C dangling bond backed by three Si near the nitrided SiO2/4H-SiC interface on the polar faces, 0.9 Å into the 4H-SiC from interface 2, the C face, (000-1), of 4H-SiC against nitrided SiO2, total charge 0, reaction: C• + H2 → C-H + H by r2SCAN+rVV10 (remark: one path at one site in one model; the same calculation in HSE06 missed its lab check) => EIS relative to neutral DB + H2(g) 0.52 eV, apparent activation energy relative to the separated neutral dangling bond and gas-phase H2 0.64 eV, energy of the final state with respect to the neutral dangling bond plus free H2 0.56 eV, reaction energy for infinitely separated reactants and products 0.35 eV